Computed values

1. calcium ferrite-type MgAl2O4 (Pnma), Al on Mg's site: r²SCAN with HSE06 band edges unpaired electrons (charge +1) 0.00, unpaired electrons (charge 0) 1, unpaired electrons (charge -1) 0.00
2. Cu2WO4 (P-1), Nb on W's site, site 2i at 0.35 0.64 0.77: r²SCAN with HSE06 band edges (remark: further charges may be stable) unpaired electrons (charge 0) 1, unpaired electrons (charge -1) 0.00
3. Ba2LaTaO6 (P21/c), Ti on Ta's site: r²SCAN with HSE06 band edges (remark: further charges may be stable) unpaired electrons (charge -1) 0.00, unpaired electrons (charge -2) 1
4. cubic double perovskite Sr2AlNbO6, N(O): r²SCAN with HSE06 band edges unpaired electrons (charge +1) 2, unpaired electrons (charge 0) 1, unpaired electrons (charge -1) 0.00
5. titanite-type CaGe2O5 (C2/c, No. 15), Sb(Ge), Wyck. 4a, frac. coords. 0 0 0: r²SCAN with HSE06 band edges unpaired electrons (charge +1) 0.00, unpaired electrons (charge 0) 1, unpaired electrons (charge -1) 0.00
6. Li8Nb2O9 (P-1, No. 2), O(i): r²SCAN with HSE06 band edges unpaired electrons (charge +2) 0.00, unpaired electrons (charge +1) 1, unpaired electrons (charge 0) 0.00, unpaired electrons (charge -1) 1, unpaired electrons (charge -2) 0.00
7. Ruddlesden-Popper Sr2TiO4 (I4/mmm), interstitial O: r²SCAN with HSE06 band edges unpaired electrons (charge +1) 1, unpaired electrons (charge 0) 0.00, unpaired electrons (charge -2) 0.00
8. Sr2MgSb2 (Cmc21, No. 36), V(Mg): r²SCAN+rVV10 with HSE06 band edges unpaired electrons (charge +1) 1, unpaired electrons (charge -1) 1, unpaired electrons (charge -2) 0.00
9. huanzalaite (MgWO4), Cl(O), 4g site at (0.28, 0.39, 0.06): r²SCAN with HSE06 band edges (remark: further charges may be stable) unpaired electrons (charge +1) 0.00, unpaired electrons (charge 0) 1
10. Ti(SeO3)2 (P21/c, No. 14), Ga(Ti): r²SCAN with HSE06 band edges unpaired electrons (charge +1) 0.00, unpaired electrons (charge 0) 1, unpaired electrons (charge -1) 0.00
11. zircon-type ScPO4, Sc(i): r²SCAN with HSE06 band edges unpaired electrons (charge +3) 0.00, unpaired electrons (charge +2) 1, unpaired electrons (charge +1) 0.00, unpaired electrons (charge 0) 1
12. delta′-SrSiO3, La(Sr), Wyckoff position 4e at (0.26, 0.59, 0.34): r²SCAN with HSE06 band edges (remark: further charges may be stable) unpaired electrons (charge +1) 0.00, unpaired electrons (charge 0) 1